First-principles data

antipolar orthorhombic (Pbca) HfO2 doped with 37.5 cat.% Ce (relaxed lattice parameters and positions (zero stress), one Hf20Ce12O64 SQS, no configurational averaging) was studied in r2SCAN meta-GGA, where its smallest pseudocubic lattice constant equals 5.208 Å, its pseudocubic lattice parameter b_pc, with a_pc ≤ b_pc ≤ c_pc equals 5.224 Å and its maximum pseudocubic lattice parameter equals 5.340 Å. Within r²SCAN+rVV10, an O atom (in C2H5Cl2HfO2; bonded to C and Hf; accepting an H bond from O) of the adsorbed product of the step O-HfCl3* + glycol → O-HfCl2(OCH2CH2OH)* + HCl (earlier: HfCl4 binds at O-H and loses Cl as HCl) on (101)-oriented α-cristobalite SiO2 with a single-silanol surface concentration of 4.9 × 10¹⁴ cm⁻² (adsorption density 0.61 nm⁻²) (remark: the product may have lower forms) is found to have an internuclear distance of the oxygen-carbon bond of 1.41 Å, an internuclear distance of the oxygen-hafnium bond of 1.98 Å, a H···A distance as acceptor A in O–H···A of 1.67 Å and a height above the topmost non-hydrogen atom of the adsorbate-free surface of 1.1 Å. Within HSE06 hybrid DFT, an adatom of Li on free-standing monolayer 1T-SnS2 (remark: such sites, shapes and spins missed their lab check) is found to have a net magnetic moment from spin at q = +1 of 0.0 μB, a shortest Li–S bond length, charge state +1 of 2.47 Å, a Li atom height h relative to the outer atomic plane of the sheet at charge +1 of 1.37 Å, a Bader partial charge on the Li atom, cell charge +1 of 0.91 e, a net magnetic moment from spin at q = -1 of 0.0 μB and a shortest Li–S bond length, charge state -1 of 2.41 Å. gaseous SiCl2(OtBu) (name: (tert-butoxo)dichlorosilicon) was studied in binary-encounter-Bethe (BEB) theory on Hartree-Fock orbitals with an ωB97M-V threshold (remark: not checked against measurements), where its 10 eV total electron ionisation (EI) cross-section equals 0.226 Å², its 12 eV total electron ionisation (EI) cross-section equals 0.463 Å², its 15 eV total electron ionisation (EI) cross-section equals 1.83 Å², its 20 eV total electron ionisation (EI) cross-section equals 6.19 Å², its 30 eV total electron ionisation (EI) cross-section equals 12.8 Å² and its 50 eV total electron ionisation (EI) cross-section equals 18.6 Å².